Computed values

PET-OMat-S (machine-learned potential) predicts that Cd2AsPTe6 (space group Cm) (remark: doubtful: it includes the strain energy of another functional's geometry) has a CdPTe3–CdAsTe3 mixing energy (C2/m endmembers as reference) of 1.560 meV atom⁻¹.